Computed values

| crystal | symmetry | system | method | remark | result |
|---|---|---|---|---|---|
| metal-insulator-metal stack of amorphous HfO2 and amorphous SiO2 with TiN(001) electrodes (oxygen excess of 1.7 nm⁻²) | - | Hf atom (bonded to 4 O at 1.95 to 2.06 Å and 1 Cl at 2.35 Å; bonded to the added Cl; 3.5 Å into the amorphous HfO2 from the electrode's outer plane) at Cl on O's site (2.4 Å into the amorphous HfO2 from the electrode's outer plane) in a stack | r²SCAN | one small model of the interface; the stack has a lower, rebuilt form; includes a wider rearrangement of the stack | Bader charge of Hf (ground state) 2.58 e; gain of electrons on the atom with a core hole (in the bands within about 1 eV of the Fermi level) 0.70 |
| the reaction HN(CH3)2* → N(CH3)2* + H* on Sc/Si-terminated ScSi(010) (axes c < a < b) | - | - | r2SCAN+rVV10//rev-vdW-DF2 | not checked against measurements | reaction energy (each species adsorbed separately) -0.38 eV |
| monoclinic ZrO2 | - | Ga(Zr)–N(O) center, charge +1, spin 1/2, on the O site with 3 Zr at a mean 2.09 Å, about C1 symmetry, nucleus: N with 1 O at 1.38 Å, 1 Ga at 1.93 Å and 2 Zr at 2.23 to 2.95 Å, part of the defect and with the most spin | DD-PBE0 on HSE06 geometries | this charge is never the stable one | isotropic ¹⁴N hyperfine coupling a 32.0 MHz; axial ¹⁴N hyperfine coupling b (A∥ = a + 2b) 40.7 MHz; quadrupole coupling eQVzz/h of ¹⁴N -5.63 MHz; net spin on the atom (in its Voronoi cell) 0.776 electrons |
| BP | F-43m, cubic | (111) surface plane, 18.3 Å thick slab with B- and P-terminated faces, cleaved between planes 1.96 Å apart, relaxed in a (1×1) surface cell | r²SCAN | may depend on the slab's thickness | work function (on the side cut with B outermost) 4.52 eV; work function (on the side cut with P outermost) 5.51 eV |
| Si dangling bond back-bonded to three O atoms near the Si(001)/SiO2 interface, model 2 | - | 2.6 Å into the amorphous SiO2 from interface 1, total charge 0, reaction: Si• + H2O → Si-OH + H | r2SCAN + transition-state theory with a kT/h prefactor | one path at one site in one model; the bonds that change differ from those named; the products have a lower arrangement; not checked against measurements | log10 of the zero-point-corrected reverse rate per second (at 125 °C) 2.1; log10 of the zero-point-corrected reverse rate per second (at 400 °C) 6.8 |
| amorphous Si3N4 with F and NH surface densities of 4.3 and 4.3 nm⁻², respectively | - | etch step (*N)3SiF + H(g) → (*N)2SiHF + *N• (H• breaking the Si-N back bond, from the Si side), initial Si coordination: F at 1.58, N at 1.73, N at 1.77, N at 1.80 Å, bond broken: 1.80 Å, lateral cell area 1.16 nm² | transition-state theory on HSE06-D3(BJ)//r2SCAN+rVV10 | this method missed its lab check on barriers; a lower path may exist; its edge-sharing tetrahedra may be unusually reactive; one patch of a glass that a learned potential made; one site of one small amorphous model; semilocal DFT tends to lower or remove radicals' barriers; the surface is metastable, as it has a lower form | log10 of the rate of crossing the barrier in s⁻¹ (from the gas at 1 Torr, per free site, 25 °C) -5.5; log10 of the rate of crossing the barrier in s⁻¹ (from the gas at 1 Torr, per free site, 250 °C) -1.0; log10 of the rate of crossing the barrier in s⁻¹ (from the gas at 1 Torr, per free site, 600 °C) 1.3 |
| wurtzite ZnO(10-10) hydroxylated to 3.0 terminal and 3.0 bridging OH plus 3.0 adsorbed H2O per nm² | - | surface O atom (bonded to H and 3 Zn; donating an H bond to O; 1.6 Å below the adsorbate-free surface's top heavy atom) beside reacted EtSH (split into C2H5S (on Zn) and H2O (with OH from the slab, with no bond to the surface)), surface concentration Γ = 0.75 nm⁻² | HSE06 ΔSCF on r2SCAN+rVV10 geometries | its lab check passed, but had no case like this; other products may be lower | core-level O 1s binding energy (from the vacuum level of the adsorbate-free surface, calibrated to one measured line) 536.58 eV; core-level O 1s binding-energy shift (relative to the substrate's own line) 1.63 eV |
| amorphous indium gallium zinc oxide with an atomic ratio of In:Ga:Zn = 3:1:2 | - | H atom (neighbours In at 2.09 Å (which has 5 O), In at 2.14 Å (5 O), In at 2.28 Å (5 O); nearest O at 2.62 and 2.63 Å) at an O vacancy holding two H (charge 0; as two H on metals; the missing O was bonded to 4 In; nearest metals In at 2.1 Å, In at 2.2 Å, In at 2.5 Å, In at 2.5 Å and Ga at 3.6 Å) | LAK on r2SCAN geometries | such values missed their lab check, which had only other elements; a learned potential made the glass | quadrupole coupling C_Q of ²H 0.026 MHz; field-gradient asymmetry η 0.62 |